Crystal & Space group & System & Functional & D(E) averaged from about 0.2 eV below to about 0.2 eV above EF [states/eV per atom] \\
\hline
BiCdPb3 & P21/m & in the In3CdBi lattice & BEEF-vdW & 0.538 \\